DFT results

r²SCAN predicts that Mo segregant at the O-terminated Ir(111)/SiO2(0001) coincidence interface (SiO2 as α-quartz) (one solute atom per 0.83 nm², matched at 13:4 surface cells, rotated by 13.9°, SiO2 strained by -0.4% and -0.4%) (remark: not checked against measurements; an idealized interface, with no sites tried inside the SiO2; the partner has distorted; the fracture surfaces are metastable; the bare oxygen-rich face may have a lower form) has an E_seg,FS (solute, bulk Ir substitutional site to Ir fracture surface, negative if bound) of -0.42 eV.

r2SCAN on PBEsol geometries gives In on Ta's site at the 1/2⟨111⟩ 71° mixed dislocation in Ta (Im-3m) (Burgers vector 1/2⟨111⟩, line along ⟨111⟩, glide plane (110), one defect per 8.5 Å of line) (remark: this method missed its lab check) a dislocation binding energy E_b (E_b > 0 means attraction) of 0.07 eV.

harmonic transition-state theory on r2SCAN+rVV10//rev-vdW-DF2 predicts that the reaction MoCp2* + H* → Mo(Cp)* + CpH* on Si-terminated Mo5Si3(110) (remark: the same calculation in rev-vdW-DF2 missed its lab check on barriers; the saddle is only one stage's, and another may be higher; the barrier may be far too high, as the path may not begin at the reactant's lowest pose; DFT didn't follow the whole path; the saddle is mainly another motion than the bond's breaking) has a lg(k_f/s⁻¹) at 200 °C, site-normalised, unit coverages of -11.7, a lg(k_f/s⁻¹) at 300 °C, site-normalised, unit coverages of -7.5, a lg(k_f/s⁻¹) at 400 °C, site-normalised, unit coverages of -4.5 and a log10 of the backward rate constant in site⁻¹ s⁻¹ at 300 °C and unit coverages of -14.1.

r²SCAN gives an O atom (bonded to 3 Ga; 3.69 Å from the defect) at an O vacancy (charge 0; the missing O was bonded to 3 Ga; nearest metals Ga at 1.5 Å, Ga at 1.6 Å, Ga at 2.1 Å, Ga at 3.2 Å and Ga at 3.4 Å) in amorphous-phase Ga2O3 (remark: such values missed their lab check; a learned potential made the glass) a NQCC C_Q for ¹⁷O of 6.66 MHz and an electric field gradient asymmetry parameter of 0.22.

rev-vdW-DF2 on r2SCAN+rVV10 geometries gives the reaction In-O + NH3 → In-NH2 + H-O of one molecule with one In-O bond in vitreous InGaZnO4 (at one 2.19 Å bond picked as typical, with the attacked In bonded to 6 O, and the leaving O to 4 In at angles of 108°, 112° and 139° to the bond) (remark: barely checked against measurements; a learned potential made the glass; probably about 0.2 eV too low, to judge by coupled cluster on molecules; the search is unsure in glasses with a metal; the attacked bond doesn't fully break) a transition state energy E_TS (referenced to the free gas and pristine glass) of 2.61 eV and an activation barrier ΔE‡ referenced to the molecule's most stable precursor state at the bond of 1.21 eV.

HSE06 on r2SCAN geometries gives a Ga atom (bonded to 4 O; 2.99 Å from the defect) at interstitial H (charge +1; as a hydroxyl; nearest metals Ga at 2.3 Å, Ga at 2.4 Å, In at 2.8 Å, Ga at 3.0 Å and Ga at 3.0 Å) in amorphous In-Ga oxide (In:Ga = 1:2) (remark: such values missed their lab check; a learned potential made the glass) a ⁷¹Ga C_Q of 18.5 MHz.

PBEsol + non-self-consistent spin-orbit coupling on rescaled r2SCAN geometries predicts that a free-standing 1.04 nm thick (111) film of Al2Au (Fm-3m, cubic) (9 atomic layers, both faces Al-terminated and cut 0.87 Å above the next Au layer, 300 K, current along [10-1]) (remark: not checked against measurements) has a ballistic-limit G/W (chemical potential shift Δμ = -0.2 eV) of 7.31 G₀/nm, a ballistic-limit G/W (chemical potential shift Δμ = -0.1 eV) of 7.23 G₀/nm, a ballistic-limit G/W (chemical potential shift Δμ = +0.1 eV) of 8.65 G₀/nm and a ballistic-limit G/W (chemical potential shift Δμ = +0.2 eV) of 6.96 G₀/nm.

r²SCAN predicts that AlCo (Pm-3m, cubic) (in shear on (112) along [-1-11], other stresses relaxed) has a stiffness of the softest long-wavelength acoustic mode at a shear strain of 21% of 21.2 GPa.

r²SCAN gives a V_B-C_B pair in h-BN (P63/mmc, hexagonal) (at the measured lattice, charge 0, Cs symmetry, local vibrational mode: the only one, mainly a stretch of N-C) (remark: may lie within the host's longitudinal optical band) a mode kinetic energy fraction on the defect C of 0.38, a squared amplitude of the normalised mass-weighted eigenvector on one N atom at a distance of 1.30 Å from the defect C of 0.23, a fraction of the mode's kinetic energy on a nearby B atom of 0.07, a fraction of the mode's kinetic energy on a nearby N atom of 0.03, a squared amplitude of the normalised mass-weighted eigenvector on one N atom at a distance of 1.40 Å from the defect C of 0.02 and an angle of the mode eigenvector to the crystallographic c axis at the defect's carbon atom of 90 °.

rev-vdW-DF2 predicts that the CH2 adsorbate on the Mo(110) slab with a pre-existing adlayer of 2.3 Cp rings/nm² (1.75 nm² cell) (remark: this method missed its lab check on clean surfaces; the clean surface's cell may differ in width) has an adsorption energy penalty vs. the clean surface (positive = weaker binding) of -0.01 eV.

r2SCAN+rVV10 predicts that a cluster of 2 ruthenium atoms on the (0001) face of α-Al2O3 fluorinated with 15.3 bridging fluorine atoms per square nanometer (lowest heaped or upright form) has a d_min(Ru-Ru) in the cluster of 2.10 Å, a shortest interatomic distance to F in the surface of 2.70 Å, a net Bader charge of the cluster of 0.06 e, a net Hirshfeld spin moment of the cluster of 4.0 μB and a cluster adhesion energy referenced to the unrelaxed gas-phase cluster in its supported shape (positive means bound) of 0.34 eV.

HSE06-D3(BJ)//r2SCAN+rVV10 predicts that the reaction Mg* + N2H4(g) → Mg(N2H4)* at a top Mg atom (originally bonded to 5 F) on (110) MgF2 surface (1.58 nm² cell) (remark: not checked against measurements) has a reaction energy of the ligand's uptake of -2.02 eV.

RPBE on r2SCAN geometries gives vacancy-assisted copper migration in IrSi (Pnma, orthorhombic) (on Ir's site, paired with a vacancy of Ir, axes b < a < c) (remark: the same calculation in r2SCAN missed its lab check; an upper bound) an activation energy of diffusion at a fixed vacancy concentration of 2.78 eV.

LAK on r2SCAN geometries gives a Ga atom (bonded to 4 O at 1.84 to 1.89 Å) (the higher in coupling of 2 such) in amorphous Ga-Zn mixed oxide with a molar Ga-to-Zn ratio of 5:1 (defect-free, quenched sample 7) (remark: such values missed their lab check; a learned potential made the glass) a ⁷¹Ga C_Q of 15.1 MHz.

r2SCAN with semicore states gives an O atom (bonded to 1 In, 1 Ga and 3 Zn at 1.88 to 2.38 Å) in a-InGaZnO (In:Ga:Zn = 2:1:3) (defect-free, quenched sample 7) (remark: such values missed their lab check; a learned potential made the glass) a NQCC C_Q for ¹⁷O of -1.08 MHz.

rev-vdW-DF2 gives the reaction MoI* → Mo* + I* on Mo/Si-terminated tetragonal MoSi2(110) (remark: this method puts whole depositions too far uphill) a reaction energy E_rxn, non-interacting separate adsorbates of 0.58 eV.

r2SCAN+rVV10//rev-vdW-DF2 gives SiCl4 adsorbed on Ni/Si-terminated NiSi(111) precovered with 2.6 PF3 per nm² (1.16 nm² cell) (remark: the same calculation in rev-vdW-DF2 missed its lab check on clean surfaces) an adsorption energy E_ads (negative = bound) of -0.44 eV and an adsorption energy penalty vs. the clean surface (positive = weaker binding) of 0.00 eV.

harmonic transition-state theory on optB88-vdW//rev-vdW-DF2 gives Al–N(CH3)2 bond cleavage in Al(N(CH3)2)Cl* to AlCl* + N(CH3)2* on the Al-terminated (110) surface of D023-ZrAl3 (remark: the same calculation in rev-vdW-DF2 missed its lab check on barriers) a log10 of the forward rate coefficient in s⁻¹ at 200 °C of 4.1, a log10 of the forward rate coefficient in s⁻¹ at 300 °C of 5.7, a log10 of the forward rate coefficient in s⁻¹ at 400 °C of 6.9 and a log10 of the backward rate constant in site⁻¹ s⁻¹ at 300 °C and unit coverages of 7.2.

HSE06-D3(BJ)//r2SCAN+rVV10 predicts that the reaction O-SnCl3* + H2O → O-SnCl2(OH)* + HCl (co-reactant's ligand exchange; following O-H* + SnCl4 → O-SnCl3* + HCl; the grafted Sn is bonded to one O of the surface) on (101) face of α-cristobalite (SiO2) bearing 4.9 single silanols (≡Si–OH) per square nanometre (1.63 nm² cell) (remark: not checked against measurements) has a reactant adsorption energy (negative if bound) of -1.03 eV, an energy of reaction ΔE_r (reactants and products both separated) of 0.36 eV, a reaction energy ΔE from non-interacting reactants to adsorbed products, desorption not included of -0.14 eV and a gaseous product desorption energy of 0.50 eV.

transition-state theory on RPBE with r2SCAN+rVV10's prefactor predicts that a single Ge adatom on bare CoSi2(111), ending in a Si-Co-Si trilayer (remark: the same calculation in r2SCAN+rVV10 missed its lab check on barriers) has a jump rate per path along the easiest diffusion direction at 25 °C of 16 s⁻¹, a jump rate per path along the easiest diffusion direction at 100 °C of 2800 s⁻¹, a jump rate per path along the easiest diffusion direction at 250 °C of 1e+06 s⁻¹ and a jump rate per path along the easiest diffusion direction at 400 °C of 2.7e+07 s⁻¹.

HSE06 predicts that C on O's site next to Nb on Hf's site in monoclinic HfO2 (P21/c) (in its lowest form at each charge) (remark: not checked against measurements) has a V_rel (q = -1, E_F = VBM) of 1.8 Å3, a relaxation volume for q = -1, E_F at the CBM of 1.8 Å3, a dΔE_f/dε for (001) in-plane biaxial strain (positive in tension), q = -1, ε_F = 0 at the VBM of -30 meV/% and a ∂E_form/∂ε for [100] uniaxial loading with free lateral relaxation, tensile strain positive, charge -1, Fermi energy at the VBM of -43 meV/%.

r2SCAN+rVV10 on rev-vdW-DF2 geometries predicts that an ordered monolayer of the sulfonic acid C12H26O3S (R-SO3H → RSO3* + H*, R = dodecyl, H* on a surface anion) on clean (10-10) facet of GaN (remark: this kind of calculation missed its lab check) has a surface coverage that minimizes the energy per molecule (out of 2.43, 3.04 and 4.06) of 3.04 molecules/nm².

LAK on r2SCAN geometries predicts that an O atom (bonded to 2 In and 2 Zn; 3.68 Å from the defect) at an O vacancy with one H 3.5 Å away (charge -1; as H on metal; the missing O was bonded to 1 In and 3 Zn; the metals nearest to the vacant site are Zn at 1.5 Å, Zn at 2.0 Å, Zn at 2.1 Å, In at 2.1 Å and In at 3.5 Å) in amorphous In-Zn mixed oxide with a molar In-to-Zn ratio of 1:3 (remark: such values missed their lab check; a learned potential made the glass; it may ionize in a larger cell; metals trap two of the electrons, and in HSE06 such forms are almost never as stable as charge +1; the sign means little, as η is near 1) has a NQCC C_Q for ¹⁷O of -1.82 MHz.

r2SCAN-D4//ωB97X-D3(BJ) predicts that an intermediate of the gas-phase ligand exchange Cu(acac)2 + SiCl4 → Cu(acac)Cl + SiCl3OC(CH3)(CHC(CH3)(O)) (doublet, with both the old and the new bonds; acac: acetylacetonate) (remark: not checked against measurements) has an enthalpy at 298 K with respect to the infinitely separated reactants of 37.1 kJ mol⁻¹.